CmHBr2 (P63/mmc) was studied in r2SCAN+rVV10, where its electric field gradient (EFG) Vzz at hydrogen nuclei equals -0.47 ×10²¹ V/m², its quadrupole asymmetry parameter for hydrogen equals 0.02, its magnitude of the H quadrupole coupling constant equals 0.033 MHz, its position of the highest-frequency peak in the hydrogen NQR spectrum equals 0.025 MHz, its electric field gradient (EFG) Vzz at bromine nuclei equals 3.44 ×10²¹ V/m² and its quadrupole asymmetry parameter for bromine equals 0.02. ErPtIn (P-62m) was studied in DFT (r2SCAN), where its real part of the dielectric constant at a wavelength of 633 nm equals 5.1 and its imaginary dielectric function ε2(633 nm) equals 17. BaRhSi (P4/nmm) was studied in r2SCAN+rVV10, where its normalized volume derivative of the magnetic moment, (V/M)(dM/dV) equals -2.12 and its K equals 27.1 GPa. RaCdF4 (Cmc21) was studied in DFT (r2SCAN), where its cell volume per atom equals 17.8 Å³ per atom. Within r2SCAN+rVV10, C4H4CoN2O10V4 (P21/m) is found to have a mean Bader atomic volume of cobalt of 8.4 Å3, a mean Bader atomic volume of vanadium of 7.6 Å3, a mean Bader atomic volume of carbon of 9.7 Å3, a mean Bader atomic volume of oxygen of 15.4 Å3, a mean Bader atomic volume of nitrogen of 12.6 Å3 and a mean Bader atomic volume of hydrogen of 5.2 Å3. La5Bi4Sb (I4/m) was studied in r2SCAN+rVV10, where its N(EF) with SOC equals 0.16 per eV per atom. Within DFT (r2SCAN), LaY2Mg3Ir3 (Amm2) is found to have a bulk modulus B0 of 93 GPa. ordered Ti3In0.5Ga0.5 (P-6m2) was studied in DFT (r2SCAN), where its electric field gradient (EFG) Vzz at indium nuclei equals 2.28 ×10²¹ V/m², its quadrupole asymmetry parameter for indium equals 0.00, its magnitude of the In quadrupole coupling constant equals 42.6 MHz, its position of the highest-frequency peak in the indium NQR spectrum equals 7.10 MHz, its electric field gradient (EFG) Vzz at gallium nuclei equals 0.48 ×10²¹ V/m² and its quadrupole asymmetry parameter for gallium equals 0.00. fischesserite Ag3AuSe2 was studied in DFT (r2SCAN), where its 4d-projected electron count per Ag site in the occupied bands equals 9.9, its normalized first moment of the occupied Ag 4d projected density of states about the VBM equals -3.83 eV, its 5d-projected electron count per Au site in the occupied bands equals 9.6, its normalized first moment of the occupied Au 5d projected density of states about the VBM equals -3.96 eV, its 4p-projected electron count per Se site in the occupied bands equals 4.8 and its normalized first moment of the occupied Se 4p projected density of states about the VBM equals -3.17 eV. CrCo14Ni (P4/mmm) was studied in DFT (r2SCAN), where its magnitude of the Ni quadrupole coupling constant equals 3.44 MHz and its position of the highest-frequency peak in the nickel NQR spectrum equals 1.72 MHz. Within DFT (r2SCAN), HoPt3 (Pm-3m) is found to have a N(EF) with SOC of 0.74 per eV per atom. Within hybrid DFT (HSE06), C2H3Cl3 (P21/c) is found to have a calculated electronic band gap of 6.60 eV. Y3CoAl (C2/m) was studied in DFT (r2SCAN), where its Néel temperature equals 137 K, its TMF equals 319 K, its Curie–Weiss θ equals 247 K and its spin-wave bandwidth equals 239 meV. NaIn(IO3)4 (P21/c) was studied in r2SCAN+rVV10, where its electron effective mass along b equals 1.6 m_e, its electron effective mass at 6° from [101] equals 1.9 m_e and its electron mass 21° off the a-axis equals 6.2 m_e. Au4ZnBi (P4/mmm) was studied in DFT (r2SCAN), where its calculated electronic band gap equals 0.00 eV. Ba2AuAl4Si3 (P-4m2) was studied in DFT (r2SCAN), where its E_f equals -0.37 eV per atom. NaLa2SbO6 (R-3) was studied in DFT (r2SCAN), where its electric field gradient (EFG) Vzz at sodium nuclei equals 0.83 ×10²¹ V/m², its quadrupole asymmetry parameter for sodium equals 0.00, its magnitude of the Na quadrupole coupling constant equals 2.09 MHz, its position of the highest-frequency peak in the sodium NQR spectrum equals 1.05 MHz, its electric field gradient (EFG) Vzz at lanthanum nuclei equals 17.9 ×10²¹ V/m² and its quadrupole asymmetry parameter for lanthanum equals 0.00. Cs3YBi2S6 (C2/m) was studied in r2SCAN+rVV10, where its electron mass 3° off the a-axis equals 0.40 m_e, its electron effective mass along b equals 0.45 m_e and its electron effective mass at 3° from the normal to the ab plane equals 3.4 m_e. nchwaningite (Mn2SiO3(OH)2·H2O) was studied in hybrid DFT (HSE06), where its calculated direct gap Eg^dir equals 4.06 eV. Ta2Ni3Ga (P63/mmc) was studied in DFT (r2SCAN), where its shear modulus G equals 95.1 GPa, its Young's modulus (Y) equals 249 GPa, its Poisson's ratio ν equals 0.31, its density equals 12.7 g/cm³, its K equals 219 GPa and its universal elastic anisotropy index equals 0.03. MnAl2(PO4)2(OH)2·8H2O (P-1) was studied in r2SCAN+U, where its hole effective mass along a direction 5° from [110] equals 27 m_e. Within DFT (r2SCAN), V3Cr3Mn2 (Pmmm) is found to have an E_f of -0.10 eV per atom. Ag(VO)2(PO4)2 (P21/c) was studied in r2SCAN+U, where its largest spin magnetic moment in an atom-centered sphere equals 0.72 μ_B and its ΔE (lowest non-altermagnetic order minus lowest altermagnetic order) equals -2.5 meV per magnetic atom. Within r2SCAN+U, Ba2CoTiO6 (C2/m) is found to have an average Ba Bader charge of 1.61 e, an average Co Bader charge of 1.75 e, an average Ti Bader charge of 2.30 e and an average O Bader charge of -1.21 e. LuIn2Sn (P4/mmm) was studied in DFT (r2SCAN), where its real part of the dielectric constant at a wavelength of 633 nm equals -15 and its imaginary dielectric function ε2(633 nm) equals 26. Ba3YIr2O9 (P-3m1) was studied in hybrid DFT (HSE06), where its calculated electronic band gap equals 0.47 eV. Within DFT (r2SCAN), PuNb2O8 (C2/m) is found to have a cell volume per atom of 12.5 Å³ per atom. Within r2SCAN+SOC, V5Ir4Pt (P4/mmm) is found to have a magnetocrystalline anisotropy constant of 0.58 MJ/m³ and a MCA energy of 0.25 meV per magnetic atom. Within DFT (r2SCAN), Y8PtCu2 (C2/m) (remark: metallic, and in good metals electrons carry most of the heat) is found to have a Pugh's ductility index (B/G) of 2.69, a P-wave velocity VP of 3.73 km/s, a speed of sound (transverse waves) of 1.86 km/s, an average sound velocity of 2.09 km/s, a Debye temp. of 209 K and a minimal lattice thermal conductivity (k_min) of 0.47 W/mK. Zn3Al9S16 (R3m) was studied in DFT (r2SCAN), where its resistivity–mean free path product along the worst axis equals 87.4 ×10⁻¹⁶ Ω m². AgMnIn4S8 (R3m) was studied in hybrid DFT (HSE06), where its calculated energy gap for one spin direction equals 1.49 eV. Within DFT (r2SCAN), Ti6BTe2 (P-62m) is found to have a density of 6.14 g/cm³.